First-principles data

formula & case & theory & remark & result \\
\hline
the reaction MoCp(CO)2(NO)* → Mo(CO)2(NO)* + (Cp)* on Mo(321) & - & harmonic transition-state theory on r2SCAN+rVV10//rev-vdW-DF2 & the same calculation in rev-vdW-DF2 missed its lab check on barriers; it probably has a faster way to split; only an estimate, as no saddle converged; further bonds break past the saddle & lg(k$_{fwd}$/s⁻¹) at 200 °C 0.5; lg(k$_{fwd}$/s⁻¹) at 300 °C 3.0; lg(k$_{fwd}$/s⁻¹) at 400 °C 4.8; log₁₀(k_−1/s⁻¹), reverse step, per site with θ = 1 for each reacting adsorbate, T = 300 °C -6.3; log10 of the fraction of gas-phase collisions with the surface that lead to reaction at 300 °C 0.0 \\
the reaction Ru(PhEt)* + O* → Ru(cyclo[C(CHCH3)CHCHCHCHCH])* + OH* on Ru(0001) & PhEt: ethylbenzene & harmonic transition-state theory on rev-vdW-DF2 & this method missed its lab check on barriers; the barrier may be too low, as DFT didn't follow the whole path & log10 of the site-normalized forward rate constant in s⁻¹ at unit coverages, 200 °C -0.8; log10 of the site-normalized forward rate constant in s⁻¹ at unit coverages, 300 °C 1.6; log10 of the site-normalized forward rate constant in s⁻¹ at unit coverages, 400 °C 3.3; log₁₀(k_−1/s⁻¹), reverse step, per site with θ = 1 for each reacting adsorbate, T = 300 °C 2.6 \\